Within PBEsol, NaLi2Y3S6 (sodium lithium yttrium sulfide) in C2/m, No. 12 is found to have a ΔEf of -1.89 eV per atom. TiWRuAl in F-43m was studied in optB88-vdW, where its ΔEf equals -0.17 eV per atom. Within PBEsol, RbLuS2 (rubidium lutetium sulfide) in R-3m, No. 166 is found to have a ΔEf of -1.85 eV per atom. Within PET-OMAD-S (machine-learned potential), intermetallic ScAu2Mg in Fm-3m, No. 225 is found to have a ΔEf of -0.77 eV per atom. YMg2B6 (yttrium magnesium boride) in R-3m, No. 166 was studied in PBEsol, where its ΔEf equals -0.28 eV per atom. Within revTPSS, intermetallic MoAg in Pmma, No. 51 (remark: doubtful: it includes the strain energy of another functional's geometry) is found to have a ΔEf of 0.49 eV per atom. TaVN (tantalum vanadium nitride) in P4/nmm, No. 129 was studied in PET-OMAD-S (machine-learned potential), where its ΔEf equals -1.02 eV per atom. Within MACE-MPA-0 (machine-learned potential), PbTiS3 (lead titanium sulfide) in P4mm, No. 99 is found to have a ΔEf of -0.88 eV per atom. In2AlP2Sb in I-4m2, No. 119 was studied in LDA, where its ΔEf equals -0.24 eV per atom. ordered Si0.5Ge0.5 in P-6m2, No. 187 was studied in WC, where its ΔEf equals 0.03 eV per atom. Within PBE+D3(BJ), AgAlSi (silver aluminum silicide) in P4/nmm, No. 129 is found to have a ΔEf of 0.15 eV per atom. MgZn3O4 in Cm was studied in PBE, where its ΔEf equals -1.72 eV per atom. VWCP in R3m, No. 160 was studied in RPBE, where its ΔEf equals -0.30 eV per atom. RbSnAs (rubidium tin arsenide) in P63mc, No. 186 was studied in LDA, where its ΔEf equals -0.40 eV per atom. intermetallic LaAl6 in Pm-3m, No. 221 was studied in MS2, where its ΔEf equals 0.48 eV per atom. HfTaSi in Ima2 was studied in PBE, where its ΔEf equals -0.63 eV per atom.